Compound & Space group & System & Functional & Remark & Result \\
\hline
Ti diffusing along the Σ11 (332)[1$\bar{1}$0] STGB of fcc Al & - & - & DFT-r2SCAN & this method missed its lab check & solute segregation energy from the preferred site in bulk aluminum (negative for binding) -0.10 eV \\
O dangling bond (backed by one Si) near the interface of SiO2 on the polar faces of 4H-SiC & - & 3.3 Å into the amorphous SiO2 from interface 1, the Si face, (0001), of 4H-SiC against SiO2, total charge +1, reaction: O-H + H in a bond of the channel → bare O + H2 & DFT-r2SCAN & one path at one site in one model; the bonds that change differ from those named; an end point may not be fully relaxed; the end is hardly a minimum; more than one step, with one saddle converged; the path dips below its start; only H's modes are counted; not checked against measurements & zero-point energy contribution to the forward reaction barrier for hydrogen (¹H) -0.224 eV; ZPE correction to the forward barrier (D) -0.159 eV; ZPE correction to the reverse activation energy (H) -0.022 eV; zero-point contribution to the barrier of the back reaction with deuterium -0.016 eV; change in reaction energy due to zero-point energy, for hydrogen -0.202 eV; difference in zero-point energy between products and reactants, with deuterium -0.143 eV \\
gaseous SH & - & name: sulfanyl radical & binary-encounter-Bethe (BEB) theory on G0W0 levels//ωB97X-D3(BJ) & this method missed its lab check & maximum total electron-impact ionization cross section 4.27 Å² \\
amorphous In-Ga oxide (In:Ga = 3:1) & - & O atom (bonded to 2 In and 2 Ga; 3.96 Å from the defect) at an O vacancy holding two H (charge 0; as two H on metals; the missing O was bonded to 3 In and 1 Ga; nearest metals Ga at 2.1 Å, In at 2.2 Å, In at 2.2 Å, In at 2.3 Å and In at 3.6 Å) & DFT-r2SCAN & such values missed their lab check; a learned potential made the glass & C_Q(¹⁷O) 0.91 MHz; electric-field-gradient (EFG) asymmetry η 0.05 \\
Ru & P63/mmc & randomly placed V atoms on Ru sites, 12.0 per 100 lattice sites, atoms at rest, averaged over directions & PBEsol + Kubo-Greenwood & - & electrical resistivity in the T → 0 limit 27.6 μΩ-cm; residual resistivity per unit defect concentration 2.3 μΩ cm per % of sites \\
C & Fd-3m & Ge on C's site next to Mg on C's site, charge -1, spin 1/2, about Cs symmetry, nucleus: C with 3 C at 1.45 to 1.53 Å and 1 Mg at 1.84 Å, 2.25 Å from the atom with the most spin & DD-PBE0 on HSE06 geometries & - & isotropic ¹³C hyperfine coupling constant 121 MHz; ¹³C anisotropic hyperfine parameter b (A∥ = a + 2b) 38.8 MHz; atomic spin population (Voronoi partitioning) 0.309 electrons \\
PtAl2 & Fm-3m & fluorite-type structure, in compression along [110], other stresses relaxed & DFT-r2SCAN & not checked against measurements; in r2SCAN an instability sets in before the peak & ideal compressive strength (first maximum of the true stress) 4.06 GPa; compressive engineering strain at peak stress 7 %; ideal strength normalized by Young's modulus 0.033 \\
MoO$_2$Cl$_2$ adsorption on the bare tetragonal-phase SrTiO$_3$(001) slab, TiO$_2$ termination & - & coverage 0.83 per nm², reacted: split into MoO2 (on O and Ti) and 2 × Cl (on Ti), 2 Mo-Cl bonds opened & HSE06-D3//r2SCAN+rVV10 & not checked against measurements; the real surface's reconstruction is left out; other products may be lower & E$_{ads}$ for reactive adsorption from the gas phase (negative if exothermic) -3.73 eV \\